First-principles data

- IrZn2Ge (space group P63/mmc), (0001) surface, 12.3 Å film: v2-sregTM density of states within about 0.2 eV of the Fermi level 0.205 states/eV per atom
- ScHfNi, slab cut parallel to the (001) plane, about 8 Å thick (on the ordered crystal's own axes), with Lu for the outermost Sc: DFT-r2SCAN work function 2.98 eV
- (110)-oriented HfTaC2 surface (space group P4/nmm, No. 129), 4.5 Å film: DFT-r2SCAN surface energy 1.93 J/m²
- Ag2TlAsS4 (space group I222, No. 23): DFT-PBEsol (remark: without LO-TO splitting) highest zone-center phonon 383 cm⁻¹
- RuOsTe4 (space group P2/m): DFT-PBEsol formation energy -0.22 eV per atom
- ZrGeO4 (space group I41/a), Re substituting for Ge, 1 in 8: r2SCAN+D3(BJ) substitution energy 3.14 eV
- ZrNb3C2N2 (space group P4/mmm): DFT-r2SCAN volume 11.4 Å³ per atom
- Mg2Au3Ag3 (space group Immm, No. 71): r2SCAN-L density of states within about 0.2 eV of the Fermi level 0.288 states/eV per atom
- Ba4Ag2N (space group P21/m, No. 11): DFT-r2SCAN formation energy -0.34 eV per atom
- (111)-oriented Y2FeGa6 surface (space group Fm-3m, No. 225), 19.8 Å film: DFT-HSE06 calculated band gap 0.00 eV
- scheelite-type ScVO4, Te dopant on a vanadium site (Te_V), 1 in 4: SCAN+rVV10 net spin moment of the cell 1 μB, largest spin moment on one atom 0.490 μB
- PtPdNi2Si2 (space group P4mm, No. 99): PET-OMat-S (machine-learned potential) elastic constant C44 63.10 GPa, Poisson's ratio (Hill average) 0.353, longitudinal speed of sound in a polycrystal 5.220 km/s, transverse speed of sound in a polycrystal 2.485 km/s, elastic Debye temperature 355.3 K
- Mg4Ag3In (space group P4/mmm), Cd substituting for In, 1 in 4: DFT-r2SCAN substitution energy -0.04 eV
- Bi2Sb3GaTe9 (space group Cm): rVV10 density of states within about 0.4 eV of the Fermi level 0.287 states/eV per atom
- kullerudite (NiSe2), (001) surface plane, 9.1 Å film: DFT-PBEsol surface energy 0.62 J/m²
- ZrSi3O8 (space group Cmmm), neutral O vacancy (next to 3 Si), 24-atom cell: evGW0@r2SCAN calculated gap between filled and empty levels 3.161 eV
- Y3CuGa2Al3 (space group P31m, No. 157), neutral Y-on-Al antisite defect (YAl), 27-atom cell, from the pure elements: DFT-PBEsol formation energy 1.61 eV
- (110)-oriented MnFe2PdNi2 surface (space group P4/mmm, No. 123), 7.4 Å film: DFT-r2SCAN mean distance to the nearest neighbour 2.453 Å, distance between the film's outermost nuclei 6.208 Å, shortest distance between two atoms 2.381 Å
- Ti3Se4 (space group C2/m, No. 12): optB88-vdW density of states within about 0.2 eV of the Fermi level 0.930 states/eV per atom
- orthorhombic CaGeO3 perovskite, Pd dopant on a Ca site (PdCa), 1 in 8: DFT-HSE06 lattice constant a 5.292 Å, lattice constant b 7.429 Å, lattice constant c 5.235 Å, mean distance from the doped site to its 8 nearest neighbours 2.472 Å, change in volume per atom -0.342 %
- Hf2MnRh (space group P4/mmm): PET-OMat-S (machine-learned potential) lowest optical phonon at the zone centre (negative if imaginary) 82.58 cm⁻¹
- Ru2Co3, slab cut parallel to the (100) plane, about 11 Å thick ({211} on the underlying cubic axes), with Fe for the outermost Ru: HISS (remark: doubtful) work function 4.38 eV
- Ti3MoCo2SiGe2 (space group Pm): r2SCAN+rVV10 (remark: doubtful: the cell and its end members may not have kept one structure) energy of mixing from Ti3MoCo2Si3 and Ti3MoCo2Ge3 in the Amm2 structure 12.62 meV/atom
- Nb2Ru3Ni3Al4 (space group P1, No. 1): r2SCAN+rVV10 density of states within about 0.4 eV of the Fermi level 0.507 states/eV per atom